Calculated properties

| compound | case | theory | remark | result |
|---|---|---|---|---|
| reaction of aqueous OH⁻ with the SiF₃–SbH₂ cluster (Sb-doped Si model) breaking the Si–Sb bond | associative attack at 1 molar etchant, with 3 more water molecules included explicitly | PBE0-D3(BJ)/SMD//B3LYP-D4 | this method missed its lab check; no saddle was found, so a constrained structure stands in for it | first transition-state free energy with respect to infinitely separated reactants (silicon–oxygen bond formation and hydrogen transfer, 25 °C) 36.3 kJ/mol |
| the aqueous cleavage of the Si-C bond of SiF3-C2H5 (a cluster model of a low-k film, as made or after a plasma) by acid hydrolysis with H3O⁺ | 3 further explicit waters, etchant at 1 mol/L, associative path | LC-ωPBE-D3(BJ)/SMD//B3LYP-D4 | this method missed its lab check; in ωB97M-V/SMD it lies below a neighboring minimum, so is no barrier from that side; probably too high, as the hydronium must stay beside the bond | relative Gibbs energy of TS1 (Si-O formation, 25 °C, separated reactants taken as zero) 70.8 kJ/mol |
| splitting of the silicon model compound SiF₃-SiH₂SiH₃ at the Si-Si bond by the HF₂⁻ anion in water | associative attack at 1 molar etchant, with 3 more water molecules included explicitly | DLPNO-CCSD(T)/CBS//B3LYP-D4 plus ωB97M-V/SMD solvation | this method missed its lab check; no saddle was found, so a constrained structure stands in for it | relative Gibbs energy of TS1 (Si-F formation, 25 °C, separated reactants taken as zero) 30.2 kJ/mol |
| aqueous Si(OH)₃-CH₂Si(OH)₃ + H2O reaction (Si–C cleavage, cluster model of SiC or SiCO) | pure water, 3 explicit water molecules added, via the associative pathway | ωB97M-V/SMD//B3LYP-D4 | this method missed its lab check; in ωB97M-V/SMD it lies below a neighboring minimum, so is no barrier from that side | free energy of activation from the separated reactants to the first transition state at 25 °C (Si–O bond formation with 2 hydrogen transfers) 98.3 kJ/mol |